Calculated properties

## O vacancy with 2 N in place of 2 O beside it near the interface of orthorhombic Hf0.5Zr0.5O2(100) on amorphous SiO2, 0.3 Å into the orthorhombic Hf0.5Zr0.5O2 from interface 1
HISS results
remark: one site in one model; a metastable level in HSE06; the same calculation in HSE06 missed its lab check
transition level above valence band of orthorhombic Hf0.5Zr0.5O2 (-1/-2): 4.46 eV

## amorphous SiO2 with 1.4 free OH per nm², ligand transfer O* + GeF4 → O-GeF3* + F*, which hands F to a top Si atom (originally bonded to 4 O), 1.45 nm² cell
ωB97M-V//r2SCAN+rVV10 with a CCSD(T) cluster correction results
remark: not checked against measurements; a higher saddle may lie on the way; one patch of a glass that a learned potential made; the saddle covers only a later part of the step; the saddle covers only part of the step; the site is in a strained three-membered ring; the surface is metastable, as it has a lower form
reverse barrier: 2.21 eV

## Ru(0001) with no preadsorbed species, band of the umbrella of CH3 bonded to Al (one mode per cell) at the reacting site before the step AlMe2* → AlMe* + Me* (earlier: AlMe3 monomer dissociates at its bond to Me), 1.0 nm² cell
r2SCAN+rVV10 results
remark: such values missed their lab check in r2SCAN+rVV10; one Me had left the Al atom beforehand, which the equation doesn't show; other bonds also changed, which the equation doesn't show
harmonic wavenumber: 1179 cm-1
harmonic wavenumber with D in place of H: 926 cm-1

## interstitial H at the (011) twin boundary in monoclinic HfO2, charge -1, one solute atom per 1.13 nm²
HSE results
remark: not checked against measurements; no finite-size charge correction; the two grains differ in potential
segregation energy from an interstitial site in bulk HfO2 (negative if bound) (most stable site): -0.80 eV

## Al_Hf near the a-HfO2/a-SiO2 interface, 0.2 Å into the amorphous HfO2 from interface 2, at a site bonded to 7 O
TASK results
remark: one site in one model; the glass itself may hold the carrier; not converged with the cell's size; the same calculation in HSE06 missed its lab check
transition level above valence band of amorphous HfO2 (0/-1): 0.11 eV

## SiBr2N(CH3)2 adsorbed on Si/Ti-terminated C54-TiSi2(131) (axes a < b < c)
RPBE//rev-vdW-DF2 results
remark: the same calculation in rev-vdW-DF2 missed its lab check; a bond is so stretched that an adsorbate may be little more than its pieces; some starts fell apart, so it may be short-lived
formation energy (against CH4(g), NH3(g), SiH4(g), HBr(g) and H2(g)): -0.57 eV

## galena (lead sulfide) in Fm-3m, cubic, arsenic-on-lead substitution
HSE results
remark: this method missed its lab check
highest stable charge: 1 e
lowest stable charge: 0.00 e

## hydroxylated wurtzite ZnO(0001) surface with 5.6 OH per nm² in bridge sites, surface O atom (bonded to 2 H and Zn; donating an H bond to O; 0.6 Å above the adsorbate-free surface's top heavy atom) beside intact adsorbed BCl3, coverage 0.92 per nm²
r2SCAN+rVV10 results
remark: the slab has an unscreened polarization field; at best metastable, as a reacted form is lower; a bond of the surface opens
shortest bond length O-H: 0.96 Å
longest bond length O-H: 1.05 Å
bond length O-Zn: 2.01 Å
hydrogen-bond length from H to its acceptor (donated to O): 1.43 Å

## fluorinated α-Al2O3(0001), with 10.2 F per nm², ligand transfer F* + BCl3 → Cl* + BFCl2, which hands Cl to a top Al atom (originally bonded to 2 O and 2 F; already with 2 Cl in place of as many F), 1.37 nm² cell
r2SCAN+rVV10 results
remark: the ligand ends on another atom; the starting surface has a lower form
Cl-Al distance in the product between the atoms that were meant to bond: 4.85 Å

## water attack facilitated by NH3(aq) on the SiN_x model cluster Si(NH2)2(OH)-N(SiH3)2 with rupture of the Si–N bond, 3 further explicit waters, etchant at 1 mol/L, associative path
PBE0-D3(BJ)/SMD//B3LYP-D4 results
remark: this method missed its lab check; probably overstates the barrier, as another protonated group would leave first; ωB97M-V's Si-N barriers are far below those from measured etch rates
Gibbs energy barrier at 25 °C (largest rise from the reactants or any minimum reached first, even off the path): 82.5 kJ/mol
log10 of the Eyring rate per bond in s⁻¹ (25 °C, 1 mol/L of etchant): -1.7

## 1L Al2Se2Te (α-In2Se3 prototype, bottom→top Se-Al-Se-Al-Te), the polar form is the one with its fourfold metal below, in a form that is polar, but stacked as AbBaC, on the polar form's lattice
r2SCAN+rVV10 results
remark: not checked against measurements
energy relative to the polar form: 7.68 meV per 5-atom cell

## OH⁻-induced splitting of the Si–N bond of the water-solvated silicon nitride cluster SiF3-N(SiH3)2, 6 further explicit waters, etchant at 1 mol/L, associative path
PBE0-D3(BJ)/SMD//B3LYP-D4 results
remark: this method missed its lab check; ωB97M-V's Si-N barriers are far below those from measured etch rates
Gibbs energy barrier at 25 °C (largest rise from the reactants or any minimum reached first): 73.5 kJ/mol
log10 of the Eyring rate per bond in s⁻¹ (25 °C, 1 mol/L of etchant): -0.1

## water-induced splitting of the Si–N linkage of Si(NH2)2(OH)-NHSiH3 (a molecular model of silicon nitride) in aqueous media, 4 further explicit waters, in pure water, associative path
r2SCAN-D4/SMD//B3LYP-D4 results
remark: this method missed its lab check; ωB97M-V's Si-N barriers are far below those from measured etch rates
Gibbs energy barrier at 25 °C (largest rise from the reactants or any minimum reached first): 46.7 kJ/mol
log10 of the Eyring rate per bond in s⁻¹ (25 °C, in pure water): 4.6

## tantalum nitride (TaN) in P-6m2, hexagonal, self-supporting film (orientation (0001), thickness 1.3 nm), 9 atomic layers, both faces Ta-terminated, with 6.7 H atoms/nm² adsorbed in an ordered layer on the top face, 300 K, current along [1-100]
PBEsol + non-self-consistent spin-orbit coupling on rescaled r2SCAN geometries results
remark: not checked against measurements; a slightly lower magnetic state may exist
ballistic conductance per width: 5.09 G₀/nm
ballistic conductance per cross-sectional area: 0.305 ×10¹⁵ S/m²
ratio to the bulk's ballistic conductance per area: 16.1
ratio to the bulk's conductivity (at the same constant relaxation time): 15.1

## silicon (Si), complex formed by an oxygen interstitial defect and a substitutional zinc dopant, net spin 1 μB at charge -1 and 0 μB at charge -2
HISS results
remark: the pair isn't bound at some charges; such values missed their lab check
relaxation energy (charge -1, from the geometry of charge -2): 0.37 eV
relaxation energy (charge -2, from the geometry of charge -1): 0.35 eV

## hydroxylated (010) surface of β-Ga2O3 with OH densities of 5.8 nm⁻² (terminal) and 5.8 nm⁻² (bridging), surface O atom (bonded to Ga, and to Mo of the adsorbate; 1.7 Å below the adsorbate-free surface's top heavy atom) beside intact adsorbed MoF6, coverage 0.73 per nm²
r2SCAN on r2SCAN+rVV10 geometries results
remark: at best metastable, as a reacted form is lower; a bond of the surface opens
Bader charge of O (ground state): -1.02 e